Relaxed structures from a DFT study of SiBrCl2 adsorbed on Si-terminated HfSi(210) (axes b < c < a)

They can include metastable forms and reference structures, such as a clean host or a free molecule. Learned potentials proposed many of the starting structures, and made any amorphous part.

A slab (BrCl2Hf24Si25), relaxed in rev-vdW-DF2 with the first 20 atoms held:
52
Lattice="11.48 0 0 -4.7718 9.3161 0 0 0 22.5" pbc="T T F"
Si 0.788 1.233 6
Si 4.815 4.577 6
Si -1.598 5.891 6
Si 2.429 9.235 6
Hf 9.566 1.217 6.156
Hf 3.223 2.393 6.156
Hf 7.18 5.875 6.156
Hf 0.837 7.051 6.156
Hf 6.514 2.595 6.669
Hf 0.172 3.771 6.669
Hf 4.129 7.253 6.669
Hf -2.214 8.428 6.669
Si 4.923 0.411 6.825
Si 8.95 3.754 6.825
Si 2.537 5.069 6.825
Si 6.564 8.412 6.825
Si 2.329 3.303 8.543
Si 7.395 4.618 8.543
Si -0.057 7.961 8.543
Si 5.009 9.276 8.543
Hf 2.307 9.282 8.743
Hf 0.736 1.111 8.758
Hf 4.69 4.612 8.763
Hf -1.647 5.774 8.751
Hf 4.035 1.349 9.246
Hf 9.177 2.487 9.245
Hf 1.643 5.996 9.216
Hf 6.8 7.134 9.239
Si 0.072 3.763 9.345
Si -2.311 8.428 9.349
Si 6.46 2.527 9.414
Si 4.078 7.179 9.393
Hf 2.242 3.37 11.178
Hf 7.376 4.559 11.191
Hf -0.156 8.015 11.17
Si 2.535 7.972 11.221
Hf 4.987 9.193 11.205
Si -2.521 6.753 11.332
Si -0.14 2.101 11.352
Si 4.956 3.345 11.38
Hf 1.591 0.105 11.632
Hf -0.799 4.761 11.615
Hf 6.756 1.214 11.807
Hf 4.344 5.94 11.789
Si 9.06 2.598 12.02
Si 1.564 5.891 12.014
Si 6.704 7.204 12.022
Si 3.969 1.226 12.059
Si 4.492 8.867 13.76
Cl 4.082 6.687 14.338
Br 7.007 0.404 14.433
Cl 10.32 0.134 15.474

A slab (BrCl2Hf24Si25), relaxed in rev-vdW-DF2 with the first 20 atoms held:
52
Lattice="11.48 0 0 -4.7718 9.3161 0 0 0 22.5" pbc="T T F"
Si 0.788 1.233 6
Si 4.815 4.577 6
Si -1.598 5.891 6
Si 2.429 9.235 6
Hf 9.566 1.217 6.156
Hf 3.223 2.393 6.156
Hf 7.18 5.875 6.156
Hf 0.837 7.051 6.156
Hf 6.514 2.595 6.669
Hf 0.172 3.771 6.669
Hf 4.129 7.253 6.669
Hf -2.214 8.428 6.669
Si 4.923 0.411 6.825
Si 8.95 3.754 6.825
Si 2.537 5.069 6.825
Si 6.564 8.412 6.825
Si 2.329 3.303 8.543
Si 7.395 4.618 8.543
Si -0.057 7.961 8.543
Si 5.009 9.276 8.543
Hf 4.693 4.625 8.743
Hf 0.739 1.116 8.751
Hf -1.65 5.77 8.758
Hf 2.305 9.269 8.764
Hf 4.029 1.337 9.215
Hf 9.186 2.475 9.238
Hf 1.649 6.007 9.248
Hf 6.791 7.145 9.245
Si 0.074 3.771 9.35
Si -2.315 8.421 9.345
Si 6.464 2.519 9.393
Si 4.075 7.185 9.414
Si 4.918 3.312 11.211
Hf 2.228 3.357 11.17
Hf 7.372 4.538 11.198
Hf -0.143 8.028 11.179
Hf 4.989 9.218 11.192
Si -0.138 2.095 11.332
Si -2.525 6.759 11.351
Si 2.571 8.004 11.383
Hf 1.586 0.103 11.615
Hf -0.795 4.763 11.634
Hf 6.727 1.287 11.795
Hf 4.375 5.868 11.81
Si 3.948 1.232 12.012
Si 9.087 2.55 12.024
Si 6.674 7.259 12.019
Si 1.587 5.882 12.064
Si 6.796 4.268 13.739
Cl 6.426 2.082 14.334
Cl 4.684 5.033 14.288
Br 7.895 4.971 15.597

A slab (BrCl2Hf24Si25), relaxed in rev-vdW-DF2 with the first 20 atoms held:
52
Lattice="11.48 0 0 -4.7718 9.3161 0 0 0 22.5" pbc="T T F"
Si 0.788 1.233 6
Si 4.815 4.577 6
Si -1.598 5.891 6
Si 2.429 9.235 6
Hf 9.566 1.217 6.156
Hf 3.223 2.393 6.156
Hf 7.18 5.875 6.156
Hf 0.837 7.051 6.156
Hf 6.514 2.595 6.669
Hf 0.172 3.771 6.669
Hf 4.129 7.253 6.669
Hf -2.214 8.428 6.669
Si 4.923 0.411 6.825
Si 8.95 3.754 6.825
Si 2.537 5.069 6.825
Si 6.564 8.412 6.825
Si 2.329 3.303 8.543
Si 7.395 4.618 8.543
Si -0.057 7.961 8.543
Si 5.009 9.276 8.543
Hf 2.307 9.282 8.744
Hf 0.736 1.111 8.758
Hf 4.691 4.612 8.764
Hf -1.647 5.774 8.75
Hf 4.035 1.348 9.247
Hf 9.177 2.487 9.245
Hf 1.643 5.996 9.216
Hf 6.8 7.133 9.238
Si 0.072 3.763 9.345
Si -2.311 8.428 9.35
Si 6.46 2.527 9.411
Si 4.079 7.179 9.394
Hf 2.244 3.369 11.179
Hf 7.375 4.559 11.19
Hf -0.156 8.012 11.169
Si 2.537 7.97 11.221
Hf 4.986 9.197 11.202
Si -2.526 6.753 11.331
Si -0.139 2.103 11.352
Si 4.957 3.341 11.38
Hf 1.59 0.104 11.633
Hf -0.798 4.763 11.615
Hf 6.761 1.212 11.805
Hf 4.345 5.933 11.789
Si 9.06 2.604 12.017
Si 1.566 5.891 12.014
Si 6.699 7.207 12.025
Si 3.972 1.221 12.063
Si 4.412 9.028 13.757
Cl 7.061 0.435 14.291
Br 4.054 6.663 14.482
Cl 10.16 0.446 15.458

A slab (BrCl2Hf24Si25), relaxed in rev-vdW-DF2 with the first 20 atoms held:
52
Lattice="11.48 0 0 -4.7718 9.3161 0 0 0 22.5" pbc="T T F"
Si 0.788 1.233 6
Si 4.815 4.577 6
Si -1.598 5.891 6
Si 2.429 9.235 6
Hf 9.566 1.217 6.156
Hf 3.223 2.393 6.156
Hf 7.18 5.875 6.156
Hf 0.837 7.051 6.156
Hf 6.514 2.595 6.669
Hf 0.172 3.771 6.669
Hf 4.129 7.253 6.669
Hf -2.214 8.428 6.669
Si 4.923 0.411 6.825
Si 8.95 3.754 6.825
Si 2.537 5.069 6.825
Si 6.564 8.412 6.825
Si 2.329 3.303 8.543
Si 7.395 4.618 8.543
Si -0.057 7.961 8.543
Si 5.009 9.276 8.543
Hf 4.692 4.608 8.737
Hf 0.737 1.115 8.755
Hf -1.64 5.767 8.755
Hf 2.303 9.259 8.77
Hf 4.028 1.352 9.213
Hf 1.65 6.005 9.237
Hf 6.798 7.141 9.241
Hf 9.178 2.482 9.253
Si 0.076 3.762 9.345
Si -2.314 8.428 9.342
Si 6.463 2.52 9.388
Si 4.091 7.169 9.413
Hf 2.239 3.336 11.162
Hf 7.399 4.538 11.192
Hf -0.148 8.02 11.227
Hf 4.998 9.197 11.195
Si -0.143 2.083 11.347
Si 4.965 3.319 11.285
Si -2.53 6.745 11.326
Si 2.605 7.957 11.319
Hf 1.594 0.099 11.626
Hf -0.795 4.749 11.621
Hf 6.757 1.232 11.756
Hf 4.366 5.868 11.904
Si 3.949 1.267 11.986
Si 1.601 5.832 12
Si 6.704 7.232 12.023
Si 9.066 2.553 12.065
Si 0.705 8.233 13.655
Cl 6.505 0.841 14.315
Br 4.547 5.492 14.399
Cl 1.348 7.122 15.298
